When random substitution of scandium by titanium in Al3Sc (scandium trialuminide) [No. 221] (5.8 per 100 lattice sites, or 23% of the Sc sites) is calculated with DFT (PBEsol), the density is 3.18 g/cm³ and the volume change from the perfect crystal with as many sites (uncertain by 0.5 points or more) is -2.5 %.

We ran r2SCAN+rVV10 on polar orthorhombic (Pca21) HfO2 with Ca on 6.25% of the cation sites and Nb on 12.5% of the cation sites (stress-free, one quasi-random Hf26Nb4Ca2O64 cell) and found that its density is 9.555 g/cm³ and its effective polar phonon frequency is 284 cm-1.

We ran r2SCAN+rVV10 on tetragonal (P42/nmc) Hf0.5Zr0.5O2 with Ga on 3.12% of the cation sites and F on 1.56% of the anion sites (stress-free, one quasi-random Zr16Hf15GaO63F cell) and found that its density is 8.151 g/cm³ and its effective polar phonon frequency is 180 cm-1.

We ran r2SCAN+rVV10 on aluminum-doped ZrO2, monoclinic P21/c polymorph, 12.5% cation-site substitution, 3.12% of O sites vacant as compensation (clamped to the polar phase's (001) plane at +2% biaxial strain, in its own lowest orientation, one quasi-random Zr28Al4O62 cell) and found that its density is 5.493 g/cm³ and its effective polar phonon frequency is 345 cm-1.

When random substitution of titanium by rhodium in TiSi2 (titanium disilicide) [No. 70] (11.9 per 100 lattice sites, or 36% of the Ti sites) is calculated with DFT (PBEsol), the density is 5.08 g/cm³ and the volume change from the perfect crystal with as many sites (uncertain by 0.5 points or more) is -2.2 %.

We ran r2SCAN+rVV10 on La/Mo co-substituted Pca2₁ Hf0.5Zr0.5O2 (La on 12.5% of cation sites, Mo on 6.25% of cation sites) (stress-free, one quasi-random Hf13Zr13La4Mo2O64 cell) and found that its density is 7.786 g/cm³ and its effective polar phonon frequency is 268 cm-1.

We ran r2SCAN+rVV10 on tetragonal (P42/nmc) ZrO2 with Sc on 12.5% of the cation sites and compensating vacancies on 3.12% of the O sites (clamped to the polar phase's (111) plane at -2% biaxial strain, in its own lowest orientation, one quasi-random Zr28Sc4O62 cell) and found that its density is 5.845 g/cm³ and its effective polar phonon frequency is 255 cm-1.

We ran DFT (PBEsol) on randomly placed Sn atoms on Mo sites in Mo [Im-3m] (6.0 per 100 lattice sites) and found that its density is 10.5 g/cm³ and its volume change from the perfect crystal with as many sites (uncertain by 0.5 points or more) is 1.6 %.